crystal  symmetry  system  theory  remark  result  measured
Ti3CN2  Immm, #71  biaxially strained by -1.6% in the (001) plane  DFT (PBE)  -  maximum first-shell Ti–neighbour separation r_max 2.154 Å; out-of-plane strain ε⊥ for the (001) orientation 0.893 %  -
CoNi3GeSi3  Pm, #6  6 GPa  DFT (PBEsol)  -  D(E) averaged from about 0.2 eV below to about 0.2 eV above EF 0.264 states/eV per atom  -
RuNbO4  Cmmm, #65  15 GPa  DFT (PBE)  -  length of lattice vector a 6.414 Å; lattice constant b 6.505 Å; c-axis length 3.094 Å; crystal density 6.637 g/cm³; average nearest-neighbor distance 1.976 Å; shortest O–neighbor distance in the first coordination shell 1.968 Å  -
FePtNi  P3m1  -1% biaxial strain in the (0001) plane  PET-OMat-S (machine-learned potential)  -  volume 12.9 A^3/atom  -
KFe2As2  I4/mmm  +1% uniaxial strain along [100]  DFT (PBE)  -  D(E) averaged from about 0.2 eV below to about 0.2 eV above EF 0.825 states/eV per atom; spin polarization around the Fermi energy -65.80 %; maximum local spin moment 0.844 μB  -
YSc2In3N6  Cm, #8  -  PET-OMat-S (machine-learned potential)  -  lowest optical phonon frequency at Γ (imaginary shown as negative) 98.21 cm^-1  -
TaNbS5  Pmm2, #25  -  r2SCAN meta-GGA  -  hole eff. mass (directional harmonic avg.) 1.586 m0  -
InGa3Al2P2As4  P1  +2% uniaxial strain along [100]  PET-OMat-S (machine-learned potential)  -  volume 23.8 A^3/atom  -
HfZrS4  I-4m2  -  DFT (PBE)  -  incompressibility 54 GPa  -
hexagonal diamond Si  P6_3/mmc, #194  ε = +1% along [1-100], all other strain components zero  GW (G0W0 from PBE)  -  computed smallest valence-to-conduction band gap at the same k-point 1.512 eV  unstrained Si (Fd-3m): smallest direct gap 3.34 eV (at zone centre)
NbZr3O8  I4/mmm  at 6 GPa  PET-OMAD-S (machine-learned potential)  -  volume 10.4 A^3/atom  -
GaAs  P6_3/mmc, #194  -  rev-vdW-DF2  -  lowest optical phonon frequency at Γ (imaginary shown as negative) -126.2 cm^-1  -
Ti4V3MoN4  Pmm2, #25  biaxially strained by -1.5% in the (010) plane  DFT-LDA  -  D(E) averaged from about 0.4 eV below to about 0.4 eV above EF 0.645 states/eV per atom  -
FeCoMnNi  Pmmm, #47  -  PET-OMat-S (machine-learned potential)  without LO-TO splitting  maximum zone-center phonon frequency (no LO-TO splitting) 286 cm^-1  -
Li2NbBiSe6  R-3, #148  -  CHGNet 0.3.0 (machine-learned potential)  -  volume 26.7 A^3/atom  -
Zn2Cd3Sn3O8  C2, #5  -  DFT (PBEsol)  -  electron effective mass m* 0.91 m0  -